Calculated properties

Ni$_{3}$Zn$_{3}$Pb$_{2}$ (space group Pmm2, No. 25) / vdW-DF-cx / DOS within ~0.2 eV of E$_{F}$ 0.563 states/eV per atom
LiZn (space group R-3m, No. 166) / LDA / DOS within ~0.2 eV of E$_{F}$ 0.308 states/eV per atom / average Fermi velocity 10.12 10⁵ m/s / ΔE (vs. Fd-3m phase) 117.2 meV/atom
Li$_{2}$PtIn (space group F-43m, No. 216) / PBE / DOS within ~0.2 eV of E$_{F}$ 0.351 states/eV per atom / average Fermi velocity 8.829 10⁵ m/s
GdScTe$_{2}$ (space group R-3m, No. 166), +1.6% uniaxial strain along [1-100] / r2SCAN (remark: doubtful) / DOS within ~0.2 eV of E$_{F}$ 0.663 states/eV per atom / spin polarisation in the vicinity of the Fermi level -14.90 %
Al$_{3}$Te$_{2}$S (space group I4/mmm, No. 139), at 3 GPa / PBEsol / DOS within ~0.2 eV of E$_{F}$ 0.394 states/eV per atom
Heusler MnCo$_{2}$Ge / r2SCAN / DOS within ~0.2 eV of E$_{F}$ 0.315 states/eV per atom / average Fermi velocity 5.488 10⁵ m/s / spin polarisation in the vicinity of the Fermi level 78.73 % / modulus of rigidity (Hill average) 106.8 GPa / VRH-averaged elastic modulus E 274.2 GPa / elastic stiffness constant C$_{11}$ 306.7 GPa
Ni5Ga3 (space group Cmmm), +2% uniaxial strain along [100] / PBE / DOS within ~0.2 eV of E$_{F}$ 0.472 states/eV per atom / total energy per atom referenced to zero strain 1.202 meV/atom / uniaxial normal stress (compression negative) 1.890 GPa
rock salt yttrium monotelluride (space group Fm-3m, No. 225) / LDA / DOS within ~0.2 eV of E$_{F}$ 0.529 states/eV per atom / average Fermi velocity 8.371 10⁵ m/s / modulus of rigidity (Hill average) 28.19 GPa / VRH-averaged elastic modulus E 75.12 GPa / elastic stiffness constant C$_{11}$ 194.2 GPa / elastic stiffness constant C$_{12}$ 15.06 GPa
TaMoCN (space group Pmm2, No. 25) / LDA / DOS within ~0.2 eV of E$_{F}$ 0.121 states/eV per atom
SnGe5 (space group Imm2), +2.4% biaxial strain in the (100) plane, other dimensions held / PBEsol / DOS within ~0.2 eV of E$_{F}$ 0.058 states/eV per atom / total energy per atom referenced to zero strain 12.46 meV/atom / half-trace of the in-plane stress tensor (compression negative) 3.259 GPa
NbNiGe$_{2}$Si$_{2}$ (space group C2, No. 5), at 5 GPa / r2SCAN / DOS within ~0.2 eV of E$_{F}$ 0.663 states/eV per atom
CuBiO$_{2}$ (space group P4mm, No. 99) / PBE+D4 / DOS within ~0.2 eV of E$_{F}$ 0.184 states/eV per atom / average Fermi velocity 5.317 10⁵ m/s
SnMoTe$_{4}$ (space group P-6m2, No. 187) / r2SCAN / DOS within ~0.2 eV of E$_{F}$ 0.356 states/eV per atom
NiCuAl$_{2}$ (space group P3m1, No. 156) / PBEsol / DOS within ~0.2 eV of E$_{F}$ 0.427 states/eV per atom / average Fermi velocity 5.498 10⁵ m/s / direction-averaged ω$_{p}$ 6.161 eV / ω$_{p}$ (basal plane) 5.832 eV / Drude plasma energy ħω_p along the c axis 6.773 eV / ρ × λ (directional average) 9.504 10⁻¹⁶ Ω m²
ZnSbAsO (space group P4/nmm), at 6 GPa / PBEsol / DOS within ~0.2 eV of E$_{F}$ 0.106 states/eV per atom
BaSrTiNbO$_{6}$ (space group F-43m, No. 216) / PBE / DOS within ~0.2 eV of E$_{F}$ 0.210 states/eV per atom